First-principles data

hybrid DFT (HSE06) run on corundum (Al2O3), Rh_Al defect, charge -3, spin 1/2, about C1 symmetry, nucleus: Al with 6 O at 1.77 to 2.04 Å, 3.02 Å from the atom with the most spin (remark: this charge is never the stable one; the isotropic part lacks core polarization) finished: principal ²⁷Al hyperfine coupling of smallest magnitude = 5.38 MHz, intermediate-magnitude principal value of the ²⁷Al hyperfine tensor = 5.57 MHz, ²⁷Al principal hyperfine constant A_ii (largest in magnitude) = 7.86 MHz
rev-vdW-DF2 run on amorphous SiO2 with 4.1 OH per nm², band of the Hf-N stretch of N bonded to two C and Hf (mixed with the rock of CH3 bonded to C; the higher in wavenumber of 2 such; one mode per cell) at the reacting site before the step O-H* + O-Hf(NEtMe)3* → (O)2Hf(NEtMe)2* + HNEtMe (earlier: Hf(NEtMe)4 binds at O-H and loses NEtMe as HNEtMe), 1.5 nm² cell (remark: such values missed their lab check in r2SCAN+rVV10; one small patch, and a learned potential made the glass) finished: wave number (harmonic) = 569 cm-1
hybrid DFT (HSE06) run on MgO, V_Mg-Ti_Mg, charge +1, spin 1/2, about Cs symmetry, nucleus: O with 5 Mg at 2.01 to 2.07 Å, 3.06 Å from the atom with the most spin, mean of 2 alike (remark: HSE06, which gave the structure, may spread the hole too far) finished: smallest-magnitude principal value of the ¹⁷O hyperfine tensor = 1.97 MHz, oxygen-17 hyperfine interaction tensor eigenvalue with the middle absolute value = 1.99 MHz, principal component of A(¹⁷O) with the largest absolute value = -15.2 MHz, A_iso^core(¹⁷O) = 4.66 MHz
RPBE//rev-vdW-DF2 run on the reaction CH3CNCH* → CH2CNCH* + H* on Co/Si-terminated CoSi2(110) (remark: not checked against measurements) finished: ΔE_rxn (species adsorbed separately) = 0.56 eV
HSE06 on r2SCAN geometries run on amorphous oxide with a metal composition of In:Ga:Zn = 2:1:1, H atom (neighbours In at 1.83 Å (which has 5 O), In at 1.91 Å (5 O); nearest O at 2.45 and 2.56 Å) at interstitial H (charge -1; as H on metal; nearest metals In at 1.8 Å, In at 1.9 Å, Zn at 2.7 Å, Zn at 3.0 Å and In at 3.2 Å) (remark: such values missed their lab check, which had only other elements; a learned potential made the glass; usually not the lowest form at this charge) finished: ²H quadrupolar coupling constant (C_Q) = 0.057 MHz, asymmetry η_Q of the quadrupole coupling tensor = 0.42
RPBE run on substitutional Ga at the Σ9 (221)[1-10] symmetric tilt grain boundary of fcc Al, one Ga atom per 0.48 nm² of GB area, tension normal to the GB at 0 K, lateral lattice parameters fixed, 80-site bicrystal, minimum width 5.6 Å, GB spacing 14 Å (remark: not checked against measurements; usually a few % past an instability) finished: peak normal stress σ_max in an ab initio tensile test = 7.7 GPa
ωB97M-V//r2SCAN+rVV10 with a CCSD(T) cluster correction run on diamond(100)-(2×1) surface whose dimer atoms each carry one H, etch step H2O2(g) → H2O (near the surface, with no covalent bond to it) + O (on a further C and a further H), with the surface's C-H parted (the first reaction of H2O2 near the C-C dimer bond of (*C)2(*CH)CH), surface unit cell of 1.01 nm² (remark: not checked against measurements) finished: E_ads of the reactant prior to reaction (more negative = stronger binding) = -0.20 eV, E(product) − E(separated reactants) = -3.23 eV
r2SCAN molecular dynamics run on rearranged configuration of F- and NH-bearing amorphous Si3N4, one impact of a neutral 5 eV H atom, 0° incidence (along the normal), aimed 0.1 Å from the top Si atom, passing an F 0.6 Å above the top at 0.69 Å and an Si 0.8 Å below the top at 0.10 Å, slab temperature 0 K, depths from the uppermost host atom, positive into the slab (remark: the total energy wasn't well conserved; one trajectory, not a mean; a learned potential made the glass) finished: E_k(slab) after 0.3 fs = 0.00 eV, E_k(slab) after 2.3 fs = 0.00 eV, E_k(slab) after 4.4 fs = 0.00 eV, E_k(slab) after 6.6 fs = 0.01 eV, E_k(slab) after 9.5 fs = 0.15 eV, E_k(slab) after 12.3 fs = 0.35 eV
optB86b-vdW on r2SCAN geometries run on tetragonal MoSi2 in I4/mmm, tetragonal, Y diffusion via vacancies, on the Mo sublattice, in a pair with one Mo vacancy (remark: not checked against measurements; may not be converged with the cell's size) finished: vacancy–solute binding energy, positive for attraction = 0.34 eV
DFT (r2SCAN) run on Ia-3 In2O3 with 9.5×10²⁰ Te atoms/cm³ occupying 3.12% of the In positions, neutral dopant in a periodic supercell, site coordinated by 6 O, undoped r2SCAN lattice parameters, site symmetry 3, without SOC (remark: not checked against measurements; another form is close in energy, and other methods may prefer it) finished: rms electron–impurity matrix element times supercell volume at momentum transfer 0.62 Å⁻¹, 1.21 eV from the band edge = 170 eV Å³
DFT (PBEsol) run on H-terminated Si(100)-(2×1) (one H per dimer atom), band of the skeletal bend at CH bonded to two C and Si (mixed with the skeletal bend at CH bonded to two C; the higher in wavenumber of 2 such; one mode per cell) at the reacting site after the step Si-H* + CoCp2 → Si-C5H5* + CoH(C5H5), 1.2 nm² supercell (remark: not checked against measurements; the product may have lower forms; rough, from few k-points) finished: absolute IR intensity A per cell (E ∥ surface, both directions summed) = 0.2 km/mol
hybrid DFT (HSE06) run on O interstitial near the interface between Al2O3 and Ga-terminated GaAs(001), 2.4 Å into the GaAs from interface 2, the lower cation-terminated (001) face of GaAs against Al2O3, bonded to 1 As + 1 Ga at charge 0, bonded to 4 Ga at charge -2, Fermi level at the VBM of GaAs, against O2 molecules (remark: one site in one model; its depth differs with its charge; not checked against measurements) finished: E_form(q = -1) = 1.45 eV, E_form(q = -2) = 1.59 eV